{"compound": "dissociative electron attachment to gas-phase PtBr2(CO) yielding Br⁻ and PtBr(CO)", "method": "ωB97M-V//ωB97X-D3(BJ)", "remark": "not checked against measurements", "thermodynamic threshold (T = 0 K) [eV]": -1.31}